Computed values

| Crystal | System | Functional | Remark | Result |
|---|---|---|---|---|
| Al₂O₃ glass | scandium incorporated on the aluminum site, site-averaged, EF at VBM, referenced to hcp Sc and fcc Al | r²SCAN | the same calculation in HSE06 failed its lab check; a learned potential made the glass | formation energy (charge +1) -0.13 eV; formation energy (charge 0) -0.24 eV; formation energy (charge -1) 4.45 eV |
| ZrO₂ glass | lithium interstitial defect, site-averaged value, EF = Ev, μ(Li) = E(bcc Li) per atom | r²SCAN | the same calculation in HSE06 failed its lab check; a learned potential made the glass | formation energy (charge +1) -4.31 eV; formation energy (charge 0) -0.57 eV |